Simulation summary

Task: estimate the MACE-MPA-0+D3(BJ) (machine-learned potential) result for Pb3ZrTi2O9 (Pm) (-1.5% uniaxial strain along [010]).
Answer: strain energy per atom 1.201 meV per atom and stress along the uniaxial loading direction (positive for tension) -1.807 GPa

Q: What does RPBE give for monoclinic Li₂ZrO₃ (C2/c) (+1% (001) biaxial strain, out-of-plane dimension fixed) (remark: doubtful)?
A: The hole effective mass (harmonic mean over directions) is 1.504 m0.

Q: What does GFN1-xTB (tight binding) give for WZrSSe₃ (P3m1) (remark: doubtful: it relaxed to a cell whose proportions differ from the given one's by over 8%)?
A: The mean atomic volume is 20.8 A^3/atom.

Task: estimate the PBE result for MnO₂ (P4₂nm) (at 4 gigapascals).
Answer: net magnetization 0.00 μ_B/atom